## Fe3Al (Fm-3m)
HSE results
average DOS within approximately ±0.2 eV of the Fermi level: 0.479 states/eV per atom
spin polarization P close to the Fermi level: -51.92 %
largest single-site spin moment (m_max): 3.180 μ_B
lab value: ordered moment = 2.14 μB (for Fe, Fe I site)